DFT results

HSE06-D3(BJ)//r²SCAN+rVV10 run on amorphous HfO2 with 6.7 OH per nm², reaction O-[C3H9Si]* + InCp → O-In* + [C3H9Si]C5H5 (InCp = (cyclopentadienyl)indium) at a full inhibitor layer of (dimethylamino)trimethylsilane (bound by SiMe3(NMe2) + H* → SiC3H9* + C2H7N; 2.5 per nm²), less one molecule per cell,, 1.19 nm² cell (remark: not checked against measurements; one patch of a glass that a learned potential made) finished: ETS − E(separated reactants) = 1.91 eV, Ea from the adsorbed state = 2.82 eV, ΔE, separated reactants → adsorbed products = 0.84 eV, ΔE_rxn (separated reactants → separated products) = 1.55 eV
transition-state theory on rev-vdW-DF2//r²SCAN+rVV10 run on clean Ru(0001), reaction [C5H14NSi]* + HfCpCl3 → Cl* + [C5H14NSi]Hf(C5H5)Cl2* (HfCpCl3 = trichloro(cyclopentadienyl)hafnium) at a full inhibitor layer of (dimethylamino)trimethylsilane (bound by SiMe3(NMe2) → SiC5H14N* + ½ H2; 1.9 per nm²), 1.57 nm² periodic slab, gas held at 10 Pa (remark: not checked against measurements; an unconfirmed saddle; with estimated vibrations) finished: log10(k/s⁻¹) from the adsorbed state at 250 °C = -0.1